r2SCAN+rVV10//rev-vdW-DF2 predicts that the CHCHCHC* + O* → CCHCHC* + OH* step on the (211) surface of Rh (remark: the same calculation in rev-vdW-DF2 missed its lab check; the slab's lower magnetic state isn't used) has an Ea relative to separately adsorbed reactants of 1.15 eV.
r2SCAN+rVV10 predicts that wz-AlN with a cation-site B concentration of 4.17% ((0001)-oriented film at +2% biaxial strain, single Al46B2N48 special quasirandom structure) (remark: not checked against measurements) has a piezoelectrically stiffened longitudinal sound velocity along the c axis of 10.81 km s⁻¹.
RPBE gives a Si dangling bond (backed by three Si, a model of the Pb1 centre) near the interface of Si4O5N2/Si(001) interface (1.0 Å into the Si from interface 2, total charge 0, reaction: Si-H + H2O → Si-OH + H2) (remark: one path at one site in one model; the bonds that change differ from those named; not checked against measurements) an energy of the reaction's starting structure, taking the isolated uncharged passivated site plus H2O in vacuum as zero of 0.48 eV and an energy of the activated complex (ref. charge-neutral passivated site alone and free H2O) of 2.52 eV.
PBEsol + non-self-consistent spin-orbit coupling on rescaled r2SCAN geometries predicts that a suspended (110)-oriented film, 0.45 nm in thickness, of W [Im-3m, no. 229] (thickness 2 ML, temperature 300 K, current direction [1-1-1]) (remark: not checked against measurements) has a ballistic electrical conductance per unit transverse length of 7.86 G₀/nm, a ballistic conductance per unit area of 1.36 ×10¹⁵ S/m², a Sharvin conductance per unit area relative to the bulk value of 1.57 and a bulk-normalized conductivity (CRTA, same τ as bulk) of 1.10.
DFT-HSE06 gives an As vacancy near the interface of Al2O3 on cation-terminated In0.5Ga0.5As(001) (4.8 Å into the In0.5Ga0.5As from interface 2, the lower cation-terminated (001) face of In0.5Ga0.5As against Al2O3, at a site bonded to 2 Ga + 2 In) (remark: one site in one model; shallow levels aren't counted) a defect charge q stable over the whole In0.5Ga0.5As bandgap of 1 e.
r2SCAN+rVV10 predicts that isolated Ir atom on substrate-free 1T-HfSe2 single layer with a cross-layer Se vacancy pair on nearest-neighbour top and bottom sites (at its landing site) (remark: the spin state depends on the k-mesh) has a Hirshfeld atomic spin moment, Ir of 0.01 μ_B and a total spin magnetic moment of 1 μ_B.
PBE0-D3(BJ) predicts that gaseous BH2Et has a dipole moment of 0.71 D, a HOMO eigenvalue of -8.78 eV, a calculated energy difference between the LUMO and the HOMO of 7.53 eV, an E_ZPE of 221.7 kJ/mol, a S°_298 of 282 J/(mol K) and a harmonic frequency of the strongest IR band of 2637 1/cm.
optB88-vdW//rev-vdW-DF2 gives the CH3OH* + O* → CH3O* + OH* step on the (110) surface of Mo (remark: the same calculation in rev-vdW-DF2 missed its lab check; a lower minimum lies just before the saddle) an Ea relative to separately adsorbed reactants of 0.19 eV.
DFT-PBEsol predicts that polar orthorhombic ZrO2 whose cation sites are 6.25% Y and 3.12% Ti, with 1.56% of the O sites vacant to compensate (cell and ions relaxed to zero stress, single Zr29Y2TiO63 SQS cell) (remark: not checked against measurements) has an a lattice parameter of 5.251 Å, a unit-cell edge b of 5.070 Å and a lattice constant c of 5.094 Å.
DFT-HSE06 predicts that HfO2 in the tetragonal P42/nmc phase with 12.5% aluminum and 12.5% tantalum substitution on the cation sublattice (cell and ions relaxed to zero stress, single Hf24Al4Ta4O64 SQS cell) (remark: the same calculation in r2SCAN+rVV10 missed its lab check; the tetragonal cell is distorted, and is tetragonal only on average) has a tr(ε^S)/3 (static, relative) of 23.5, a smallest principal component of the clamped static dielectric tensor of 16.0, an intermediate principal static dielectric constant at constant strain of 21.7 and a largest principal static dielectric constant at fixed strain of 32.8.
HISS predicts that substitutional N on the O site in amorphous In-Ga-O (In:Ga = 1:5) (O site, d(Ga–O) = 1.85, 1.90, 1.91 Å in the defect-free cell) (remark: a learned potential made the glass; not checked against measurements, and a related check on crystals missed; a single hole may be bound too weakly; one site in one model) has an effective correlation energy U of -0.40 eV.
PBE0-D3(BJ)//ωB97X-D3(BJ) predicts that gas-phase negative ion formation via e⁻ + Si2H3 → SiH2Si + H⁻ (parent molecule: disilenyl radical) (remark: not checked against measurements) has a 0 K thermochemical threshold energy of 2.25 eV.